Simulation summary

two-atom system of uncharged Nb and Hg in free space, lowest unrestricted SCF solution located
functional: scalar-relativistic CCSD(T)
remark: unlike r2SCAN's
Nα − Nβ at R = 0.9 Å: 1

two-atom system of uncharged Cr and Bi in free space, lowest unrestricted SCF solution located
functional: scalar-relativistic Hartree-Fock
remark: unlike r2SCAN's
Nα − Nβ at R = 1.1 Å: 3
Nα − Nβ at R = 1.2 Å: 5